Computed values

amorphous Al₀.₅Si₀.₃₅Zr₀.₁₅O₁.₅₂₄N₀.₁₅₁ by r2SCAN+rVV10 (remark: a learned potential made the glass) → dens. 3.264 g/cm^3, elastic modulus 120 GPa, cation coordination number (mean) 4.52, average nearest-neighbor bond length 1.824 angstrom, per-atom formation energy -2.98 eV per atom
amorphous Ge₄₀As₆Se₅₄ by r2SCAN+rVV10 (remark: a learned potential made the glass) → dens. 4.562 g/cm^3, elastic modulus 23.4 GPa, mean coordination number ⟨r⟩ 2.86, average nearest-neighbor bond length 2.441 angstrom, per-atom formation energy -0.143 eV per atom
amorphous (ZrO₂)₀.₇₄₃(Al₂O₃)₀.₀₉₃(SiO₂)₀.₁₆₄ by r2SCAN+rVV10 (remark: a learned potential made the glass) → dens. 4.784 g/cm^3, elastic modulus 131 GPa, cation coordination number (mean) 5.86, average nearest-neighbor bond length 2.040 angstrom, per-atom formation energy -3.47 eV per atom
amorphous (HfO₂)₀.₇₇₉(TiO₂)₀.₁₉₅(Al₂O₃)₀.₀₂₆ by r2SCAN with HSE06's shift (remark: a learned potential made the glass) → theoretical optical band gap E_g from the Tauc plot 4.32 eV, optical constant n at 633 nm 2.139